Simulation summary

Crystal & Space group & Method & Net moment [μB per atom] \\
\hline
Y2Mn3RuSi4 & P-4m2 & LDA & 0.56 \\
TmAgSe$_2$ & No. 113 & MS-B86bl & 0.49 \\
LiNiC$_2$O$_6$ & No. 148 & rMS-RPBEl & 0.10 \\
Cr4Al3 & I4/mmm & PBEsol & 0.11 \\